reaction star-C4* → CCC* + C* on Al/Rh-terminated RhAl(110), star-C4: three bare carbon atoms around a fourth by rev-vdW-DF2 (remark: this method missed its lab check) → activation barrier relative to the adsorbed reactant 0.87 eV
hexafluoroacetylacetone (enol) adsorbed on Ge(100)-(2×1), with one H on each dimer atom, coverage 0.78 per nm², intact by r²SCAN+rVV10 → nearest nonbonded approach of adsorbate H to surface Ge 3.12 Å, maximum adsorption-induced O–H bond length change -0.011 Å
reaction GeBr2(g) + e⁻ → GeBr⁺(g) + Br⁻(g) + e⁻ by PBE0-D3(BJ)//ωB97X-D3(BJ) (remark: not checked against measurements) → thermochemical threshold E_th(0 K) 7.54 eV
gas-phase ligand-exchange reaction ZrF4 + SiH2Cl2 → ZrClF3 + SiH2ClF by r²SCAN-D4//ωB97X-D3(BJ) (remark: not checked against measurements) → enthalpy of reaction at 298 K -22.2 kJ/mol
BH2OC(CH3)(CHC(CH3)(O))* → BHOC(CH3)(CHC(CH3)(O))* + H* on Mo(110) by optB88-vdW//rev-vdW-DF2 (remark: not checked against measurements) → ΔE_rxn (species adsorbed separately) -0.15 eV
a-InGaZnO4, O atom (bonded to 1 Ga and 3 Zn; to 1 Ga and 2 Zn without the defect; 3.44 Å from the defect) at interstitial H (charge -1; as a hydroxyl; nearest metals Zn at 2.4 Å, Zn at 2.5 Å, Zn at 2.6 Å, In at 2.6 Å and Ga at 2.8 Å) by LAK on r²SCAN geometries (remark: such values missed their lab check; a learned potential made the glass; it may ionize in a larger cell; metals trap two of the electrons, and in HSE06 such forms are almost never as stable as charge +1) → NQCC C_Q for ¹⁷O -3.58 MHz
amorphous SiO2 with 4.1 OH per nm², reaction [CHO2]* + MoCl5 → Cl* + [CHO2]MoCl4 at a full inhibitor layer of HCOOH (bound by HCOOH + OH* → CHO2* + H2O; 4.1 per nm²), 1.45 nm² cell by rev-vdW-DF2//r²SCAN+rVV10 (remark: not checked against measurements; an unconfirmed saddle; one patch of a glass that a learned potential made; the slab has a lower form) → TS energy relative to separated reactants 0.33 eV, transition-state energy relative to the adsorbed state 1.14 eV
β-Si3N4(0001) with 6.0 NH2 and 6.0 NH per nm², Si atom (in C4H12NSi; bonded to 2 H and N, and to N of the surface) of the adsorbed product of the step N-H* + SiH2(NEt2)2 → N-SiH2(NEt2)* + HNEt2, coverage 0.67 per nm² by HSE06 ΔSCF on r²SCAN+rVV10 geometries (remark: not checked against measurements; the product may have lower forms) → core-level Si 2p3/2 binding-energy shift (relative to Si bonded to 2 H and 2 N in gaseous SiH2(NEt2)2) -1.11 eV
bare anatase TiO2(001) surface, etch step CH3Cl(g) → CH3 (on 1 O) + Cl (on 1 Ti) (CH3Cl breaking its C-Cl bond), 1.28 nm² cell by ωB97M-V//r²SCAN+rVV10 (remark: not checked against measurements) → intrinsic barrier from the adsorbed state 0.99 eV, TS energy relative to separated reactants 0.40 eV, reverse activation barrier, E_a,rev 1.85 eV
H-terminated Si(110) (one H per surface Si atom), etch step (*Si)(*SiH)SiF2 + HF(g) + NH3(g) → (*Si)SiF3 + *SiH2 + NH3(g) (HF breaking the Si-Si chain bond, with NH3 as the proton's relay; once the site has reacted with 1 HF), 1.25 nm² cell by r²SCAN+rVV10 (remark: this method missed its lab check on barriers) → activation barrier (from an intermediate) 0.82 eV, barrier height relative to the separated reactants -0.21 eV, reverse barrier height measured from the adsorbed product state 0.92 eV, overall reaction barrier, taken as the greatest climb from any state to a later one on the energy profile including desorption 0.82 eV
substitutional P on the N site at the 180° domain wall lying in the (11-20) plane of wurtzite AlN, the armchair inversion boundary, charge 0, one defect per 107 Å² of wall by r²SCAN+rVV10 → shortest phosphorus bond at the most stable domain-wall position 2.18 Å, net Bader charge of P at its preferred position at the wall -2.37 e, minimum P bond length in the lower-energy domain 2.18 Å, Bader charge of P in its preferred domain -2.37 e
clean (0001) surface of ruthenium, reaction RuCpEt(CO)2 → Ru(C5H5)Et(CO)* + CO* (RuCpEt(CO)2 = dicarbonyl(cyclopentadienyl)(ethyl)ruthenium) at a full inhibitor layer of bis(dimethylamino)dimethylsilane (bound by SiMe2(NMe2)2 → SiC6H17N2* + ½ H2; 1.9 per nm²), 1.57 nm² cell by r²SCAN+rVV10 (remark: an unconfirmed saddle; the inhibitors move aside, over an unknown barrier) → TS Ru···C distance, shorter reacting contact 1.89 Å, longer of the two reacting Ru-C distances at the TS 2.68 Å
theta-Al2O3, vacancy-hydrogen pair (V_Al–H_i), in its lowest form at each charge by DD-r²SCAN (remark: the supercell may bias an open shell's anisotropy; not checked against measurements) → minimum principal component of the elastic dipole tensor for q = 0 (positive = expansive) -9.7 eV, second-largest principal component of the elastic dipole tensor for charge state 0 (positive if the defect expands the lattice) 1.1 eV, largest principal value of the elastic dipole tensor in charge state 0 (positive for lattice expansion) 5.4 eV
O solute at the fcc Rh Σ3 (112)[1-10] STGB, interstitial, 2.83 solute atoms per nm² by r²SCAN + Landauer transport (remark: this method missed its lab check on pure metals' clean boundaries; the solute changed the boundary's structure; the functionals differ widely on the added resistance; may not be converged) → solute-induced increase in specific grain boundary resistance 0.033 fΩ m², ASR (area-specific resistance) 0.400 fΩ m², mean electron reflection probability 48.1 %, Landauer–Büttiker conductance per unit area 1.201 ×10¹⁵ S/m²
gaseous Nb(CH3)3Cl2, 10 Pa in 100 Pa of N2 by unimolecular rate theory on r²SCAN-D4//PBE0-D3(BJ) (remark: the same calculation in ωB97M-V missed its lab check on main-group rates; faster routes may be missing) → log10(k_max / s⁻¹) for total one-step unimolecular decomposition at 100 °C, with k_max an upper bound -6.6, log10(k_max / s⁻¹) for total one-step unimolecular decomposition at 200 °C, with k_max an upper bound -1.4, log10(k_max / s⁻¹) for total one-step unimolecular decomposition at 300 °C, with k_max an upper bound 2.1, log10(k_max / s⁻¹) for total one-step unimolecular decomposition at 400 °C, with k_max an upper bound 4.1, temperature at which the upper bound on the total single-step unimolecular decomposition rate constant reaches 0.01 s⁻¹ 185 °C
Pd + Pt system (two neutral atoms in free space), lowest electronic state found, relative to the separate atoms by scalar-relativistic PBE0 (remark: not checked against measurements; lacks spin-orbit coupling, which matters here) → E_int at R = 1.1 Å 165.2 eV, E_int at R = 1.2 Å 105.0 eV, E_int at R = 1.3 Å 66.54 eV, E_int at R = 1.4 Å 41.84 eV, E_int at R = 1.5 Å 25.73 eV, E_int at R = 1.6 Å 15.36 eV
amorphous InGaZnO_x (In/Ga/Zn molar ratio 1/4/1), In atom (neighbours O at 2.09, 2.14, 2.15, 2.17, 2.21 and 2.27 Å; nearest metal Ga at 3.00 Å; 5.32 Å from the defect) at an O vacancy holding one H (charge 0; as H on metal; the missing O was bonded to 2 Ga and 1 Zn; nearest metals Ga at 1.8 Å, Ga at 2.0 Å, Zn at 2.1 Å, Ga at 2.9 Å and Ga at 3.6 Å) by HSE06 on r²SCAN geometries (remark: not checked against measurements; a learned potential made the glass; it may ionize in a larger cell; this method's Ga and In couplings were 30 to 70% too small in two measured radicals; the isotropic part lacks core polarization; this form is never the stable one in HSE06) → isotropic hyperfine parameter a for In-115 120 MHz, principal ¹¹⁵In hyperfine coupling constant of least magnitude 118 MHz, middle eigenvalue of the In-115 hyperfine matrix (ordered by magnitude) 118 MHz, principal hyperfine parameter A_ii of ¹¹⁵In (largest in magnitude) 124 MHz
NbVP (Pnma, no. 62), r2SCAN structure, axes b < a < c by LAK → (ρ₀λ)_a, constant mean free path 9.66 ×10⁻¹⁶ Ω m², resistivity–mean free path product for transport along b, constant-λ approximation 12.1 ×10⁻¹⁶ Ω m², c-axis ρ₀λ figure of merit in the constant-mean-free-path approximation 14.0 ×10⁻¹⁶ Ω m², ρλ (constant λ, from direction-averaged σ) 11.6 ×10⁻¹⁶ Ω m²
Y-substituted wurtzite Al0.75Sc0.25N (16.7% cation-site substitution), stress-free, one quasi-random Al28Sc12Y8N48 cell by r²SCAN+rVV10 (remark: this method missed its lab check) → high-frequency relative permittivity ε_∞ perpendicular to c 5.24, ε_∞ parallel to c 5.42
freestanding (001)-oriented HfO2 thin film 6 cation layers thick, cut from the ferroelectric orthorhombic Pca2_1 phase, polar axis c, with 3 H2O taken up on each face and 1 × (H⁺ taken off on the positive face and H⁺ added on the negative face) per 26 Å² cell by HSE06 on r²SCAN+rVV10 geometries (remark: not checked against measurements; some molecules are loosely bound and turn easily; sensitive to the arrangement of H; the k-mesh can miss a band edge) → ionization potential E_vac − E_VBM at the positively polarized surface 7.15 eV, IP on the negative side of the polarization 5.91 eV
InSb (F-43m, no. 216), intrinsic stacking fault (ISF) on (111), under 2% tensile biaxial strain in the plane by PBEsol on r²SCAN geometries → −eΔφ across the fault, going toward the cation face (φ = electrostatic potential) 0.009 eV
single Bi atom on freestanding 1H-MoTe2 monolayer with an Te divacancy formed by removing the top and bottom Te atoms of one column by HSE06+rVV10 on r²SCAN+rVV10 geometries (remark: the same calculation in r2SCAN+rVV10 missed its lab check) → binding energy at the most stable site, relative to the free atom (positive = bound) 3.26 eV, transition-state energy for penetration relative to the free atom -3.06 eV, ΔE_min (ref. adatom on pristine sheet) -2.79 eV, energy of the penetration transition state referenced to the adatom on the pristine sheet -2.59 eV
amorphous InGaZnO_x (In/Ga/Zn molar ratio 3/1/1), O atom (bonded to 2 In and 2 Zn; 2.56 Å from the defect) at interstitial H (charge -1; as H on metal; nearest metals In at 1.9 Å, In at 1.9 Å, Ga at 2.7 Å, Zn at 3.0 Å and Zn at 3.0 Å) by HSE06 on r²SCAN geometries (remark: such values missed their lab check; a learned potential made the glass; usually not the lowest form at this charge; includes a lasting rearrangement of the glass) → NQCC C_Q for ¹⁷O -2.24 MHz
substitutional F at the O site in amorphous Ga2O3, at an O site originally bonded to Ga at 1.83 Å, Ga at 1.91 Å, Ga at 1.92 Å, Fermi level at the conduction band minimum, against ½F2 and ½O2 by r2SCAN (remark: a learned potential made the glass; not checked against measurements; one site in one model; the ion has left its site, so it's more like an interstitial near a neutral vacancy) → E^f (q = -1) 0.93 eV
F_O in amorphous In-Ga-Zn-O (In:Ga:Zn = 2:1:3), at an O site originally bonded to Ga at 1.84 Å, Zn at 2.00 Å, Ga at 2.15 Å, In at 2.18 Å by DD-PBE0 (remark: a learned potential made the glass; not checked against measurements; one site in one model) → (1+/1-) CTL below the CBM -0.19 eV
hydroxylated m-ZrO2(-111) (4.5 bridging OH nm⁻²), reaction O-H* + O-Hf(NMe2)3* → (O)2Hf(NMe2)2* + HNMe2 (later ligand exchange; following O-H* + Hf(NMe2)4 → O-Hf(NMe2)3* + HNMe2; the grafted Hf is bonded to two O of the surface), 1.33 nm² cell by transition-state theory on rev-vdW-DF2//r²SCAN+rVV10 (remark: r2SCAN+rVV10 missed its lab check on barriers; may be largely strain) → log10 k (k in s⁻¹) at 100 °C -0.3, log10 k (k in s⁻¹) at 200 °C 2.5, log10 k (k in s⁻¹) at 300 °C 4.3, log10 k (k in s⁻¹) at 400 °C 5.6
displacement of one H2O from aqueous [Cr(H2O)6]³⁺ by Cl⁻ to form [CrCl(H2O)5]²⁺ by LC-ωPBE-D3(BJ)/SMD//B3LYP-D4 with no outer waters (remark: the same calculation in ωB97M-V/SMD missed its lab check; the method's mean absolute error on like measurements is 8.8 log units) → log10 of the association constant at 25 °C 12.2
oxygen vacancy near the a-SiO2/a-InGaZnO4 interface (model 2), 1.3 Å into the amorphous InGaZnO4 from interface 2, at a site bonded to 2 In + 1 Zn, Fermi level at the VBM of amorphous InGaZnO4, against O2 molecules by HSE06 (remark: one site in one model; a lower structure may be missing; not checked against measurements) → defect formation energy E_f for q = +2 -2.24 eV
bare W(110), reaction CH3S* → CH3* + S* at a full inhibitor layer of methanethiol (bound by MeSH → CH3S* + ½ H2; 8.1 per nm²), 1.48 nm² cell by transition-state theory on r²SCAN+rVV10 (remark: this method missed its lab check on layers' densities and losses; a higher saddle may lie on the way; other bonds change too; the products may lie far above their lowest places) → log k_b (base 10, backward reaction, s⁻¹) at 250 °C 6.9
the aqueous cleavage of the Si-N bond of Si(NH2)2(OH)-NHSiH3 (a cluster model of silicon nitride) by water, 3 further explicit waters, in pure water, associative path by ωB97M-V/SMD//B3LYP-D4 (remark: this method missed its lab check) → electronic energy ΔE of the third reaction intermediate (adduct) measured from the separated reactants -35.3 kJ/mol, electronic energy of the fourth transition state (hydrogen transfer) relative to the isolated reactants -26.5 kJ/mol, IM4 adduct electronic energy relative to the sum of the isolated reactant energies -44.8 kJ/mol, TS5 electronic energy for the Si–N scission step referenced to the reactants at infinite separation -38.7 kJ/mol, electronic energy of the post-reactive complex measured from the reactants at infinite separation -97.2 kJ/mol
dissociation of an isolated VOF2 molecule into VOF and F⁻ upon capture of a free electron by r²SCAN-D4//ωB97X-D3(BJ) (remark: not checked against measurements) → thermochemical threshold E_th(0 K) 2.76 eV
AlCl/RuAl(100) adlayer system with Al termination, 1.07 nm² cell by rev-vdW-DF2 → work function at a coverage of 0.9 per nm² 3.96 eV, mean atoms-in-molecules (Bader) net charge per adsorbate at 0.9 per square nanometre -0.70 e, work function at a coverage of 3.7 per nm² 4.44 eV, mean atoms-in-molecules (Bader) net charge per adsorbate at 3.7 per square nanometre -0.40 e, work function at a coverage of 4.7 per nm² 4.27 eV, mean atoms-in-molecules (Bader) net charge per adsorbate at 4.7 per square nanometre -0.26 e